Calculated properties

MnZrBr6 (space group P-31c) by r²SCAN+U+rVV10 shifted to the HSE06 gap → refractive index at 589 nm (across c) 2.16, refractive index at 589 nm (along c) 2.12